Calculated properties

| Crystal | Space group | Functional | Result |
|---|---|---|---|
| Rb2TlZrOF5 | I4mm | r²SCAN | mean Bader atomic volume of rubidium 29.4 Å^3; mean Bader atomic volume of thallium 28.0 Å^3; mean Bader atomic volume of zirconium 10.1 Å^3; mean Bader atomic volume of oxygen 20.6 Å^3; mean Bader atomic volume of fluorine 17.5 Å^3 |
| monoclinic Ca6AuN3 | P21/m | r²SCAN | worst-axis resistivity scaling figure of merit ρ_0 × λ 935 ×10⁻¹⁶ Ω m² |
| K4BaSi3O9 | Ama2 | r²SCAN | hole mass along the a-axis 16 m₀ |
| orthorhombic Mo2CoPt | Pmmm | r²SCAN | R(450 nm) 62 %; R(550 nm) 65 %; R(633 nm) 65 %; R(650 nm) 65 % |
| tetragonal BaPt2ZnSn | I-4m2 | r²SCAN | Fermi-level density of states g(E_F) in the presence of SOC 0.50 per eV per atom |
| orthorhombic CaFeOSe | Pnma | r2SCAN shifted to the HSE06 gap | E_onset (direct absorption, α = 1/μm) 3.10 eV; theoretical absorption onset relative to the band gap 0.05 eV; E_onset (direct absorption, α = 10/μm) 3.31 eV; α_dir(589 nm) 0.00 per μm; theoretical maximum power conversion efficiency of a 0.5 μm thick solar cell from direct absorption 3.3 % |
| monoclinic Sr7Ag2Al6F34 | C2/m | HSE | theoretical smallest valence-to-conduction band separation at the same k-point 5.32 eV; theoretical energy gap including spin-orbit interaction 5.23 eV |
| trigonal LiTlPbCl6 | P-31c | r2SCAN+rVV10 | electric field gradient (EFG) V_zz at lithium nuclei -0.009 ×10²¹ V/m²; EFG asymmetry parameter η at the Li site 0.00; Li quadrupolar coupling constant C_Q (absolute value) 0.0086 MHz; Li NQR frequency ν_NQR (highest line) 0.0043 MHz; electric field gradient (EFG) V_zz at thallium nuclei 1.18 ×10²¹ V/m²; EFG asymmetry parameter η at the Tl site 0.00 |